## monoclinic Pt₃Ru₆NbTa₂ (space group C2/m), at 6 GPa
r2SCAN results
remark: without LO-TO splitting
highest-frequency Γ mode without LO–TO splitting: 247 cm-1

## tetragonal TaCsN₂ (space group I4̄2d)
r2SCAN results
remark: without LO-TO splitting
highest-frequency Γ mode without LO–TO splitting: 1101 cm-1

## Heusler FeCo₂Si, -2.4% uniaxial strain along [001]
r2SCAN results
remark: without LO-TO splitting
highest-frequency Γ mode without LO–TO splitting: 342 cm-1

## monoclinic ordered In₂S₀.₅Se₀.₅ (space group C2/m), +1% biaxial strain in the (001) plane
PBEsol results
remark: without LO-TO splitting
highest-frequency Γ mode without LO–TO splitting: 182 cm-1